According to r²SCAN, the K2GeF6 (110) surface in Fm-3m (11.6 Å film) has an ionization energy of 9.1 eV.
At the HSE level, a (11-20)-oriented film of Gd2O3 (about 7 Å thick, with Sc for the outermost Gd) shows an ionization energy of 6.0 eV.
According to GGA-PBEsol, the BaV2F6 (11-20) surface in P-31m (11.0 Å film) (remark: not the ground state) has an ionization energy of 2.9 eV.
At the HSE level, the anti-K2NiF4-type K4OBr2 (100) surface (5.1 Å film) shows an ionization energy of 3.5 eV.
At the r²SCAN+D3(BJ)-ATM level, the Zr2N2O (110) surface in C2/m (11.7 Å film) shows an ionization energy of 5.0 eV.
According to GGA-PBEsol, the Ge2SeTe (11-20) surface in R3m (4.1 Å film) has an ionization energy of 4.6 eV.
At the optB88-vdW level, a 2D sheet of Hf2Pt3S7Se3 in Cm (2 layers) (remark: doubtful) shows an ionization energy of 5.6 eV.
According to LDA, a 2D sheet of Ga4Se3S in C2/m (2 layers) has an ionization energy of 5.7 eV.